First-principles data

SrMg₂Au (space group No. 63) by LAK (remark: doubtful: it includes the strain energy of another functional's geometry) → formation energy -0.48 eV per atom